r2SCAN run on Mg7MoO4(O2)6 [P1] finished: cell volume per atom = 10 Å³/atom
r²SCAN+rVV10 run on In2Se5 [C2/m] finished: cell volume per atom = 27 Å³/atom
r2SCAN run on Ca4Al6CrO16 [I-4] finished: cell volume per atom = 15 Å³/atom
r²SCAN+rVV10 run on PbGeTeO6 [P312] finished: cell volume per atom = 14 Å³/atom
r2SCAN run on Mg3NpN4 [P2/c] finished: cell volume per atom = 11 Å³/atom
r²SCAN+rVV10 run on TaNbTe4 [P1] finished: cell volume per atom = 27 Å³/atom
r2SCAN run on CaTa3NbO11 [P6322] finished: cell volume per atom = 13 Å³/atom
r2SCAN run on TbFeSi2 [Cmcm] finished: cell volume per atom = 17 Å³/atom